Calculations on SiH3SiHSiH3 on Co/Si-terminated CoSi(100) with 3.4 preadsorbed CO per nm² (slab area 1.17 × 10⁻¹⁴ cm² per cell) with rev-vdW-DF2 (remark: an adsorbate has partly split) yield a shortest Si–Co bond length between adsorbate and surface of 2.22 angstrom, a shortest bond from adsorbate Si to surface Si of 2.56 angstrom, a shortest H–Si bond length between adsorbate and surface of 1.75 angstrom, a shortest H–Co bond length between adsorbate and surface of 1.53 angstrom, a longest silicon-hydrogen bond length in the adsorbate of 1.79 angstrom and a longest Si-Si bond length in the adsorbate of 2.90 angstrom.